non-crystalline InGaZnO4, Zn atom (bonded to 4 O; 2.81 Å from the defect) at interstitial H (charge -1; as a hydroxyl; nearest metals Zn at 2.3 Å, In at 2.4 Å, Zn at 2.4 Å, Zn at 2.5 Å and Zn at 2.8 Å) | DFT (r2SCAN) (remark: such values missed their lab check; a learned potential made the glass; it may ionize in a larger cell; metals trap two of the electrons, and in HSE06 such forms are almost never as stable as charge +1; includes a lasting rearrangement of the glass) | QCC C_Q for Zn-67 17.7 MHz | quadrupolar asymmetry parameter ηQ 0.82